Q: What does HSE06 hybrid DFT give for Cr(Ga) in zinc-blende gallium arsenide (F-43m, #216) (charge -1, spin 2, about Cs symmetry, nucleus: As with 3 Ga at 2.41 to 2.44 Å and 1 Cr at 2.48 Å, 2.48 Å from the atom with the most spin) (remark: the isotropic part lacks core polarization; in a test radical the isotropic part was over 25% off the all-electron value)?
A: The arsenic-75 hyperfine tensor eigenvalue with the smallest absolute value is -32.3 MHz, the arsenic-75 hyperfine tensor eigenvalue with the middle absolute value is -33.4 MHz and the largest-magnitude principal value of the ⁷⁵As hyperfine tensor is -51.1 MHz.